| Crystal | Space group | Case | Method | Result | measured |
|---|---|---|---|---|---|
| HfZr<sub>2</sub>N | Immm, orthorhombic | spin-orbit: if heavy | Eliashberg theory (on r2SCAN's linear response, with PBEsol's spin-orbit correction) | coherence length ξ of the defect-free superconductor from r2SCAN, with any correction for spin-orbit interaction 4531 nm; λ⟨ω²⟩ (r2SCAN, with any SOC correction) 243 meV² | - |
| AgMg<sub>2</sub>InTe<sub>4</sub> | I-42m, tetragonal | - | AMSET without the carriers' screening of phonons (r2SCAN's bands fitted to HSE06's, with spin-orbit coupling) | relative contribution of polar optical phonons to hole scattering in the pure crystal at 300 K 92 %; thermoelectric power factor (PF) anisotropy ratio, best/worst axis, with hole doping optimized for the best axis (AMSET, T = 300 K) 1.1; AMSET best-axis power factor S²σ at optimal hole doping at 300 K 8.2 μW/(cm K²); AMSET electrical conductivity at 300 K for a hole concentration of 10¹⁹ cm⁻³ 50 S/cm; hole mobility at p = 10¹⁹ cm⁻³ and 300 K (AMSET) 31 cm²/(V s) | - |
| Cu2MgIn2S5 | C2 | - | HSE06 | volume per atom 21.8 Å^3/atom | - |
| VSbO<sub>5</sub> | C2/c, monoclinic | - | r2SCAN+rVV10 | volume per atom 14.1 Å^3/atom | - |
| (111)-oriented HfZr<sub>2</sub>Si<sub>2</sub> surface | P4/mbm, tetragonal | - | r²SCAN | surface energy 2.13 J/m^2 | - |
| La3AgSnS7 | P63 | - | r2SCAN+rVV10 | density 5.09 g/cm^3; decomposition energy (negative if stable) -8 meV/atom; atomisation energy per atom 5.18 eV/atom | density 5.158 g/cm³ (hexagonal, calculated from lattice parameters) |
| (101)-oriented YOsB<sub>2</sub> surface | Pnma, orthorhombic | - | r²SCAN | work function Φ 2.43 eV | - |
| chalcopyrite MgGeAs<sub>2</sub> | - | - | perturbation theory (r2SCAN) | ε<sub>inf</sub> specified in the AMSET settings 10.0 | - |